First-principles data

With r²SCAN on HSE06 geometries, we obtain for a vacant N site adjacent to an Y-on-Al substitution (VN–YAl) in wurtzite AlN (q = 0, S = 1/2, approximate Cs symmetry) a total spin population on the Al atoms of 0.51 electrons, a total spin population on the N atoms of 0.25 electrons and a total spin population on the Y atoms of 0.24 electrons.
With r²SCAN on HSE06 geometries, we obtain for an Y-on-Al substitution adjacent to a Cl-on-O substitution (YAl–ClO) in corundum (Al2O3) (q = +2, S = 1/2, approximately C1 symmetry) a total spin population on the Al atoms of -0.02 electrons, a total spin population on the Cl atoms of 0.00 electrons, a total spin population on the O atoms of 1.01 electrons and a total spin population on the Y atoms of 0.01 electrons.